Calculated properties

crystal, symmetry, case, functional, result
NpB4, P4/mbm, "(100) surface, ending in NpB over B", r2SCAN, azimuthally averaged tensile surface stress 2.1 N/m
monoclinic Ru2Ca4O9, "P21/c, monoclinic", "(1 0 -1) surface, terminated by a half layer of O over Ca2O0.5 (out of Ca3O), O, 3 O, CaRu2, 3 O and O, from the bulk band edges", r2SCAN, electron affinity 2.9 eV